{"formula": "LiNi2AtO6", "sg": "R3", "xc": "r2SCAN+U", "magnetic moment [μB per atom]": 0.0}
{"formula": "Y2Pt4Al3Si", "sg": "P-4m2, #115", "xc": "r²SCAN", "DOS(E_F) (with SOC) [per eV per atom]": 0.33, "cohesive energy E_c including the spin-orbit interaction [eV per atom]": 5.60}
{"formula": "C14H28CoN2O12", "sg": "P-1, #2", "xc": "r2SCAN+U+rVV10 shifted to the HSE06 gap", "n(589 nm) at 15° from the a axis": 1.51, "index of refraction at 36° to the b-axis for a wavelength of 589 nm": 1.73, "n (λ = 589 nm, E at 44° to c)": 1.90}
{"formula": "PdGeSe4", "sg": "P2/m, #10", "xc": "HSE", "theoretical bandgap [eV]": 0.2}